{"formula": "NH* adlayer on Sc–Si-terminated ScSi(010) (axis lengths c < a < b)", "case": "lateral cell area: 1.16 nm²", "xc": "optB88-vdW//rev-vdW-DF2", "remark": "not checked against measurements; the surface itself rearranges", "average formation energy per adsorbate at a coverage of 8.6 nm⁻², relative to gas-phase NH3 and H2 [eV]": -0.73, "average formation energy per adsorbate at a coverage of 10.3 nm⁻², relative to gas-phase NH3 and H2 [eV]": -0.76}
{"formula": "an adlayer of acac on Co/Si-terminated CoSi2(110)", "case": "1.62 nm² cell, acac: acetylacetonate", "xc": "rev-vdW-DF2", "remark": "not checked against measurements; lies above a mixture of thinner and denser layers in rev-vdW-DF2", "adlayer formation energy per adsorbate at 4.3 nm⁻², from CH4(g), H2O(g) and H2(g) [eV]": 4.91}
{"formula": "layer of P adatoms on the Si-terminated (112) surface of tetragonal MoSi2", "case": "lateral cell area: 1.24 nm²", "xc": "r2SCAN+rVV10//rev-vdW-DF2", "remark": "not checked against measurements; the surface itself rearranges", "average formation energy per adsorbate at a coverage of 7.3 nm⁻², relative to gas-phase PH3 and H2 [eV]": -0.75}
{"formula": "CHC adlayer on the W(110) surface", "case": "lateral cell area: 1.14 nm²", "xc": "RPBE//rev-vdW-DF2", "average formation energy per adsorbate at a coverage of 6.1 nm⁻², relative to gas-phase CH4 and H2 [eV]": 1.75, "average formation energy per adsorbate at a coverage of 7.0 nm⁻², relative to gas-phase CH4 and H2 [eV]": 1.86}
{"formula": "adlayer of Cp on Ru(10-11)", "case": "lateral cell area: 0.93 nm²", "xc": "RPBE//rev-vdW-DF2", "remark": "not checked against measurements", "average formation energy per adsorbate at a coverage of 1.1 nm⁻², relative to gas-phase CH4 and H2 [eV]": 5.35, "average formation energy per adsorbate at a coverage of 2.2 nm⁻², relative to gas-phase CH4 and H2 [eV]": 5.42, "average formation energy per adsorbate at a coverage of 3.2 nm⁻², relative to gas-phase CH4 and H2 [eV]": 5.82}
{"formula": "adlayer of NiCp on Ni/Si-terminated NiSi(111)", "case": "lateral cell area: 1.16 nm²", "xc": "rev-vdW-DF2", "remark": "not checked against measurements", "mean formation energy per adsorbate at 0.9 per nm², against Ni(s), CH4(g) and H2(g) [eV]": 4.06, "mean formation energy per adsorbate at 1.7 per nm², against Ni(s), CH4(g) and H2(g) [eV]": 4.10, "mean formation energy per adsorbate at 2.6 per nm², against Ni(s), CH4(g) and H2(g) [eV]": 4.12, "mean formation energy per adsorbate at 3.5 per nm², against Ni(s), CH4(g) and H2(g) [eV]": 4.56, "mean formation energy per adsorbate at 4.3 per nm², against Ni(s), CH4(g) and H2(g) [eV]": 4.97}
{"formula": "SiH adlayer on the Si-terminated C54 TiSi2(111) surface", "case": "lateral cell area: 1.36 nm²", "xc": "rev-vdW-DF2", "remark": "not checked against measurements; lies above a mixture of thinner and denser layers in rev-vdW-DF2", "average formation energy per adsorbate at a coverage of 4.4 nm⁻², relative to gas-phase SiH4 and H2 [eV]": -0.36}
{"formula": "layer of N adatoms on the Si-terminated (111) surface of NiSi2", "case": "lateral cell area: 1.15 nm²", "xc": "optB88-vdW//rev-vdW-DF2", "remark": "not checked against measurements; the surface itself rearranges; at best metastable in rev-vdW-DF2; lies above a mixture of thinner and denser layers in rev-vdW-DF2; may be far too high, as forms that rebuild the surface were set aside", "E_form per adsorbate (mean, 5.2 nm⁻², N2(g) reference) [eV]": 0.05}
{"formula": "adlayer of IrCp on Ir(211)", "case": "lateral cell area: 1.82 nm²", "xc": "optB88-vdW//rev-vdW-DF2", "remark": "not checked against measurements; lies above a mixture of thinner and denser layers in rev-vdW-DF2", "mean formation energy per adsorbate at 3.8 per nm², against Ir(s), CH4(g) and H2(g) [eV]": 4.92}
{"formula": "Al(CH3) adlayer on the Al/Ir-terminated IrAl(110) surface", "case": "lateral cell area: 1.02 nm²", "xc": "rev-vdW-DF2", "remark": "not checked against measurements", "mean formation energy per adsorbate at 8.8 per nm², against Al(s), CH4(g) and H2(g) [eV]": -0.63, "mean formation energy per adsorbate at 9.8 per nm², against Al(s), CH4(g) and H2(g) [eV]": -0.38}
{"formula": "SiH3 adlayer on Si-terminated MnP-type RhSi(011) (b < a < c)", "case": "lateral cell area: 1.58 nm²", "xc": "optB88-vdW//rev-vdW-DF2", "remark": "not checked against measurements; at best metastable in rev-vdW-DF2", "average formation energy per adsorbate at a coverage of 0.6 nm⁻², relative to gas-phase SiH4 and H2 [eV]": -1.03, "average formation energy per adsorbate at a coverage of 8.2 nm⁻², relative to gas-phase SiH4 and H2 [eV]": -0.57, "average formation energy per adsorbate at a coverage of 8.8 nm⁻², relative to gas-phase SiH4 and H2 [eV]": -0.50}
{"formula": "layer of F adatoms on the Si-terminated (10-12) surface of TaSi2", "case": "lateral cell area: 1.53 nm²", "xc": "optB88-vdW//rev-vdW-DF2", "remark": "not checked against measurements; the surface itself rearranges", "E_form per adsorbate (mean, 9.8 nm⁻², F2(g) reference) [eV]": -4.00, "E_form per adsorbate (mean, 11.8 nm⁻², F2(g) reference) [eV]": -3.94}
{"formula": "adlayer of dmap on Al/Ni-terminated NiAl(110)", "case": "1.64 nm² cell, dmap: 1-dimethylamino-2-propoxide", "xc": "rev-vdW-DF2", "remark": "not checked against measurements; the surface itself rearranges; at best metastable in rev-vdW-DF2; a forced packing, past saturation", "mean energy of formation per adspecies at a surface density of 4.9 nm⁻², relative to CH4, H2O, NH3 and H2 gases [eV]": 4.30}
{"formula": "CH3CH(CH2)CH3 adlayer on the Al/Sc-terminated Al3Sc(111) surface", "case": "lateral cell area: 1.16 nm²", "xc": "rev-vdW-DF2", "remark": "not checked against measurements", "average formation energy per adsorbate at a coverage of 0.9 nm⁻², relative to gas-phase CH4 and H2 [eV]": 2.04, "average formation energy per adsorbate at a coverage of 1.7 nm⁻², relative to gas-phase CH4 and H2 [eV]": 2.03, "average formation energy per adsorbate at a coverage of 2.6 nm⁻², relative to gas-phase CH4 and H2 [eV]": 2.02, "average formation energy per adsorbate at a coverage of 3.4 nm⁻², relative to gas-phase CH4 and H2 [eV]": 2.00, "average formation energy per adsorbate at a coverage of 4.3 nm⁻², relative to gas-phase CH4 and H2 [eV]": 2.24, "average formation energy per adsorbate at a coverage of 5.2 nm⁻², relative to gas-phase CH4 and H2 [eV]": 2.50}
{"formula": "P adlayer on the mixed Al/Rh-terminated RhAl(110) surface", "case": "lateral cell area: 1.01 nm²", "xc": "optB88-vdW//rev-vdW-DF2", "remark": "not checked against measurements", "average formation energy per adsorbate at a coverage of 13.8 nm⁻², relative to gas-phase PH3 and H2 [eV]": -0.59, "average formation energy per adsorbate at a coverage of 14.8 nm⁻², relative to gas-phase PH3 and H2 [eV]": -0.54, "average formation energy per adsorbate at a coverage of 15.8 nm⁻², relative to gas-phase PH3 and H2 [eV]": -0.45}
{"formula": "(CH3)3CN adlayer on the Mo(111) surface", "case": "lateral cell area: 1.55 nm²", "xc": "rev-vdW-DF2", "remark": "not checked against measurements; the surface itself rearranges; a forced packing, past saturation", "adlayer formation energy per adsorbate at 5.2 nm⁻², from CH4(g), NH3(g) and H2(g) [eV]": 2.87}
{"formula": "adlayer of acac on Si-terminated PtSi(011) (axes b < a < c)", "case": "1.58 nm² cell, acac: acetylacetonate", "xc": "RPBE//rev-vdW-DF2", "remark": "not checked against measurements; lies above a mixture of thinner and denser layers in rev-vdW-DF2", "adlayer formation energy per adsorbate at 3.2 nm⁻², from CH4(g), H2O(g) and H2(g) [eV]": 5.68}
{"formula": "adsorbed SiH3 on the Si-terminated (112) surface of tetragonal WSi2", "case": "lateral cell area: 1.24 nm²", "xc": "rev-vdW-DF2", "remark": "not checked against measurements; at best metastable in rev-vdW-DF2", "average formation energy per adsorbate at a coverage of 0.8 nm⁻², relative to gas-phase SiH4 and H2 [eV]": -0.83}
{"formula": "an adlayer of HfCp on Hf/N-terminated HfN(100)", "case": "1.03 nm² cell", "xc": "rev-vdW-DF2", "remark": "not checked against measurements; lies above a mixture of thinner and denser layers in rev-vdW-DF2", "mean formation energy per adsorbate at 1.9 per nm², against Hf(s), CH4(g) and H2(g) [eV]": 4.64, "mean formation energy per adsorbate at 2.9 per nm², against Hf(s), CH4(g) and H2(g) [eV]": 4.31}
{"formula": "CHC adlayer on the Rh(111) surface", "case": "lateral cell area: 1.01 nm²", "xc": "optB88-vdW//rev-vdW-DF2", "average formation energy per adsorbate at a coverage of 1.0 nm⁻², relative to gas-phase CH4 and H2 [eV]": 2.57, "average formation energy per adsorbate at a coverage of 2.0 nm⁻², relative to gas-phase CH4 and H2 [eV]": 2.60, "average formation energy per adsorbate at a coverage of 3.0 nm⁻², relative to gas-phase CH4 and H2 [eV]": 2.61}
{"formula": "atomic N adsorbed on Al-terminated γ-TiAl(110)", "case": "lateral cell area: 1.37 nm²", "xc": "rev-vdW-DF2", "remark": "not checked against measurements; lies above a mixture of thinner and denser layers in rev-vdW-DF2", "E_form per adsorbate (mean, 4.4 nm⁻², N2(g) reference) [eV]": -1.80}
{"formula": "layer of H adatoms on the Si-terminated HfSi(210) surface (b < c < a setting)", "case": "lateral cell area: 1.07 nm²", "xc": "rev-vdW-DF2", "remark": "not checked against measurements", "E_form per adsorbate (mean, 16.8 nm⁻², H2(g) reference) [eV]": -0.12, "E_form per adsorbate (mean, 20.6 nm⁻², H2(g) reference) [eV]": -0.06}
{"formula": "adsorbate layer of OH on Al3Ta(110) with Al termination", "case": "lateral cell area: 1.4 nm²", "xc": "r2SCAN+rVV10//rev-vdW-DF2", "remark": "not checked against measurements; the surface itself rearranges; at best metastable in rev-vdW-DF2; lies above a mixture of thinner and denser layers in rev-vdW-DF2; may be far too high, as forms that rebuild the surface were set aside", "average formation energy per adsorbate at a coverage of 17.2 nm⁻², relative to gas-phase H2O and H2 [eV]": -1.31}
{"formula": "an adlayer of atomic Br on Mo/N-terminated β-Mo2N(001)", "case": "1.08 nm² cell", "xc": "RPBE//rev-vdW-DF2", "remark": "not checked against measurements; lies above a mixture of thinner and denser layers in rev-vdW-DF2", "E_form per adsorbate (mean, 10.2 nm⁻², Br2(g) reference) [eV]": -1.08}
{"formula": "CH3C-covered Si-terminated IrSi(011) (cell axes b < a < c)", "case": "lateral cell area: 1.57 nm²", "xc": "r2SCAN+rVV10//rev-vdW-DF2", "remark": "not checked against measurements; the surface itself rearranges", "average formation energy per adsorbate at a coverage of 3.8 nm⁻², relative to gas-phase CH4 and H2 [eV]": 2.33, "average formation energy per adsorbate at a coverage of 5.1 nm⁻², relative to gas-phase CH4 and H2 [eV]": 2.28, "average formation energy per adsorbate at a coverage of 6.4 nm⁻², relative to gas-phase CH4 and H2 [eV]": 2.30, "average formation energy per adsorbate at a coverage of 7.6 nm⁻², relative to gas-phase CH4 and H2 [eV]": 2.53, "average formation energy per adsorbate at a coverage of 8.9 nm⁻², relative to gas-phase CH4 and H2 [eV]": 2.72, "average formation energy per adsorbate at a coverage of 9.5 nm⁻², relative to gas-phase CH4 and H2 [eV]": 2.90}
{"formula": "an adlayer of Me-amd on Al-terminated θ-CuAl2(001)", "case": "1.83 nm² cell, Me-amd: N,N'-dimethylacetamidinate", "xc": "rev-vdW-DF2", "remark": "not checked against measurements", "adlayer formation energy per adsorbate at 3.8 nm⁻², from CH4(g), NH3(g) and H2(g) [eV]": 3.06}
{"formula": "atomic C adlayer on the Si-terminated ZrSi2(021) surface (c < a < b)", "case": "lateral cell area: 0.92 nm²", "xc": "optB88-vdW//rev-vdW-DF2", "remark": "not checked against measurements; the surface itself rearranges", "average formation energy per adsorbate at a coverage of 8.7 nm⁻², relative to gas-phase CH4 and H2 [eV]": 1.85, "average formation energy per adsorbate at a coverage of 10.9 nm⁻², relative to gas-phase CH4 and H2 [eV]": 1.90, "average formation energy per adsorbate at a coverage of 12.0 nm⁻², relative to gas-phase CH4 and H2 [eV]": 2.05}
{"formula": "P adlayer on the mixed Al/Co-terminated CoAl(110) surface", "case": "lateral cell area: 0.91 nm²", "xc": "RPBE//rev-vdW-DF2", "remark": "not checked against measurements; may include the slab's own magnetism", "average formation energy per adsorbate at a coverage of 5.5 nm⁻², relative to gas-phase PH3 and H2 [eV]": -1.07}
{"formula": "adsorbate layer of SiH on Mo5Si3(110) with Si termination", "case": "lateral cell area: 1.01 nm²", "xc": "r2SCAN+rVV10//rev-vdW-DF2", "remark": "not checked against measurements", "average formation energy per adsorbate at a coverage of 12.9 nm⁻², relative to gas-phase SiH4 and H2 [eV]": -0.14}
{"formula": "layer of Cl adatoms on the Si-terminated (110) surface of Mo3Si", "case": "lateral cell area: 1.35 nm²", "xc": "r2SCAN+rVV10//rev-vdW-DF2", "remark": "not checked against measurements; the surface itself rearranges; at best metastable in rev-vdW-DF2; may be far too high, as forms that rebuild the surface were set aside", "E_form per adsorbate (mean, 13.3 nm⁻², Cl2(g) reference) [eV]": -1.45}
{"formula": "an adlayer of SiH on Ni(111)", "case": "0.85 nm² cell", "xc": "r2SCAN+rVV10//rev-vdW-DF2", "remark": "not checked against measurements", "average formation energy per adsorbate at a coverage of 1.2 nm⁻², relative to gas-phase SiH4 and H2 [eV]": -1.13, "average formation energy per adsorbate at a coverage of 4.7 nm⁻², relative to gas-phase SiH4 and H2 [eV]": -1.30, "average formation energy per adsorbate at a coverage of 7.1 nm⁻², relative to gas-phase SiH4 and H2 [eV]": -1.34, "average formation energy per adsorbate at a coverage of 9.4 nm⁻², relative to gas-phase SiH4 and H2 [eV]": -1.36, "average formation energy per adsorbate at a coverage of 11.8 nm⁻², relative to gas-phase SiH4 and H2 [eV]": -1.15, "average formation energy per adsorbate at a coverage of 18.9 nm⁻², relative to gas-phase SiH4 and H2 [eV]": -0.28}
{"formula": "an adlayer of atomic Cl on Si-terminated TiSi(210) (axes b < c < a)", "case": "0.97 nm² cell", "xc": "RPBE//rev-vdW-DF2", "remark": "not checked against measurements", "E_form per adsorbate (mean, 1.0 nm⁻², Cl2(g) reference) [eV]": -2.02, "E_form per adsorbate (mean, 2.1 nm⁻², Cl2(g) reference) [eV]": -2.00, "E_form per adsorbate (mean, 3.1 nm⁻², Cl2(g) reference) [eV]": -1.96, "E_form per adsorbate (mean, 4.1 nm⁻², Cl2(g) reference) [eV]": -1.94, "E_form per adsorbate (mean, 6.2 nm⁻², Cl2(g) reference) [eV]": -1.71, "E_form per adsorbate (mean, 7.2 nm⁻², Cl2(g) reference) [eV]": -1.63}